DFT results

Formula; Space group; Case; Theory; Co magnetic moment [μB]
platinum (Pt); No. 225; solute Co on the (111) surface, substitutional Co in the topmost Pt layer midway between close-packed steps (type B, triangular microfacet), Co–Co spacing 8.3 Å in the step direction, unreconstructed vicinal (332) with 12.8 Å terraces; LDA on rescaled PBEsol geometries; 1.9